DFT results

formula, space group, theory, result
HgPaI6, C2/m, r2SCAN+rVV10, nearest-neighbour Hg–I distance 2.97 Å; nearest-neighbour Pa–I distance 2.98 Å
actinium magnesium cobalt oxide (Ac₂MgCoO₆), No. 225, r2SCAN+U, nearest-neighbour Co–O distance 1.88 Å; nearest-neighbour Mg–O distance 2.03 Å; nearest-neighbour Ac–O distance 2.77 Å
SmIrSb, Pnma, r²SCAN, nearest-neighbour Ir–Sb distance 2.68 Å; nearest-neighbour Sm–Ir distance 3.04 Å
strontium yttrium protactinium nitride (Sr₂YPaN₄), No. 10, r²SCAN, nearest-neighbour Pa–N distance 2.28 Å; nearest-neighbour Y–N distance 2.44 Å; nearest-neighbour Sr–N distance 2.65 Å
Rb2AgBrCl3, Amm2, r2SCAN+rVV10, nearest-neighbour Ag–Cl distance 2.44 Å; nearest-neighbour Ag–Br distance 2.56 Å; nearest-neighbour Rb–Cl distance 3.32 Å
calcium bismuth antimonide (Ca₁₀Bi₃Sb₃), No. 189, r2SCAN+rVV10, nearest-neighbour Ca–Sb distance 3.10 Å; nearest-neighbour Ca–Bi distance 3.11 Å
rubidium gold antimonide (Rb₅AuSb₂), No. 166, r2SCAN+rVV10, nearest-neighbour Au–Sb distance 2.65 Å; nearest-neighbour Rb–Sb distance 3.63 Å; nearest-neighbour Rb–Au distance 3.65 Å; nearest-neighbour Rb–Rb distance 3.83 Å
lithium hafnium sulfide (Li₂HfS₃), No. 15, r²SCAN, nearest-neighbour Hf–S distance 2.53 Å; nearest-neighbour Li–S distance 2.56 Å
ErMn6Ge6, P6/mmm, r²SCAN, nearest-neighbour Mn–Ge distance 2.51 Å; nearest-neighbour Ge–Ge distance 2.54 Å; nearest-neighbour Er–Ge distance 2.79 Å
RbNa2PuBr6, R3, r2SCAN+rVV10, nearest-neighbour Pu–Br distance 2.88 Å; nearest-neighbour Na–Br distance 2.89 Å; nearest-neighbour Rb–Br distance 3.30 Å
TaNi6In, P4/mmm, r²SCAN, nearest-neighbour Ni–Ni distance 2.54 Å; nearest-neighbour Ta–Ni distance 2.54 Å; nearest-neighbour Ni–In distance 2.59 Å
copper manganese sulfide (Cu₃MnS₄), No. 31, r²SCAN, nearest-neighbour Mn–S distance 2.24 Å; nearest-neighbour Cu–S distance 2.25 Å
C₁₀H₁₀Br₂CdN₂S₂, No. 43, r2SCAN+rVV10, nearest-neighbour N–H distance 1.03 Å; nearest-neighbour H–C distance 1.08 Å; nearest-neighbour N–C distance 1.35 Å; nearest-neighbour C–S distance 1.72 Å; nearest-neighbour H–Br distance 2.36 Å; nearest-neighbour Cd–S distance 2.53 Å
SrFeTa2N4, Cmcm, r²SCAN, nearest-neighbour Fe–N distance 1.89 Å; nearest-neighbour Ta–N distance 2.05 Å; nearest-neighbour Sr–N distance 2.46 Å
Ba2Pd6BiTe, C2/m, r2SCAN+rVV10, nearest-neighbour Pd–Te distance 2.62 Å; nearest-neighbour Pd–Bi distance 2.67 Å; nearest-neighbour Ba–Pd distance 3.31 Å
Sr-Rh-Ga compound Sr₂RhGa₂, No. 12, r²SCAN, nearest-neighbour Rh–Ga distance 2.49 Å; nearest-neighbour Sr–Ga distance 3.19 Å
Ag2Nb3TeSe6, Amm2, r²SCAN, nearest-neighbour Nb–Se distance 2.58 Å; nearest-neighbour Ag–Se distance 2.70 Å; nearest-neighbour Te–Se distance 2.75 Å
iron nickel silicide (Fe₂Ni₈Si), No. 12, r²SCAN, nearest-neighbour Fe–Ni distance 2.43 Å; nearest-neighbour Ni–Si distance 2.43 Å; nearest-neighbour Ni–Ni distance 2.46 Å
aluminum silicide (Al₄Si), No. 87, r²SCAN, nearest-neighbour Al–Si distance 2.78 Å
Na2TlNbS4, Fmm2, r2SCAN+rVV10, nearest-neighbour Nb–S distance 2.27 Å; nearest-neighbour Na–S distance 2.76 Å; nearest-neighbour Tl–S distance 3.02 Å
Ni3PtSi4, Pm, r²SCAN, nearest-neighbour Ni–Si distance 2.24 Å; nearest-neighbour Pt–Si distance 2.37 Å
ordered NaTa₀.₅Nb₀.₅Te₂, No. 187, r2SCAN+rVV10, nearest-neighbour Ta–Te distance 2.80 Å; nearest-neighbour Nb–Te distance 2.81 Å; nearest-neighbour Na–Te distance 3.14 Å
potassium praseodymium tantalum oxide (KPr₂TaO₆), No. 12, r²SCAN, nearest-neighbour Ta–O distance 1.84 Å; nearest-neighbour Pr–O distance 2.35 Å; nearest-neighbour K–O distance 2.61 Å
Ca₂YbCu₂O₄Br₂, No. 139, r2SCAN+U+rVV10, nearest-neighbour Cu–O distance 1.94 Å; nearest-neighbour Yb–O distance 2.45 Å; nearest-neighbour Ca–O distance 2.50 Å; nearest-neighbour Cu–Br distance 2.97 Å
lithium silver indium fluoride (LiAgInF₆), No. 102, r²SCAN, nearest-neighbour Li–F distance 1.98 Å; nearest-neighbour In–F distance 2.05 Å; nearest-neighbour Ag–F distance 2.08 Å
BaIn2Al, Cmcm, r²SCAN, nearest-neighbour In–Al distance 2.89 Å; nearest-neighbour Ba–In distance 3.53 Å
C₁₀H₆Br₂, No. 62, r2SCAN+rVV10, nearest-neighbour C–H distance 1.08 Å; nearest-neighbour C–C distance 1.38 Å; nearest-neighbour C–Br distance 1.88 Å
Er-Co-Ga compound Er₂Co₃Ga₉, No. 63, r²SCAN, nearest-neighbour Co–Ga distance 2.46 Å; nearest-neighbour Er–Ga distance 2.93 Å
strontium cerium hafnium arsenide (Sr₂CeHfAs₄), No. 10, r2SCAN+rVV10, nearest-neighbour Hf–As distance 2.76 Å; nearest-neighbour Ce–As distance 2.89 Å; nearest-neighbour Sr–As distance 3.07 Å
C₃₀H₂₈N₆NiO₄S₂, No. 2, r2SCAN+rVV10, nearest-neighbour C–S distance 1.73 Å; nearest-neighbour N–Ni distance 1.91 Å
Sr-Ni compound Sr₅Ni₂, No. 15, r²SCAN, nearest-neighbour Sr–Ni distance 3.00 Å
Mg-Pd-Al compound MgPd₁₄Al, No. 123, r²SCAN, nearest-neighbour Pd–Al distance 2.72 Å; nearest-neighbour Pd–Pd distance 2.73 Å; nearest-neighbour Mg–Pd distance 2.74 Å